Computed values

Crystal	Case	Method	Mean distance to the closest neighbouring atom [angstrom]	Distance between the outermost atomic planes [angstrom]	Lattice parameter along the a axis [angstrom]	Average nearest-neighbor distance around Br (CN = 2) [angstrom]
BiSbBr6	2D sheet	DFT (PBE)	2.855	3.334	7.295	2.876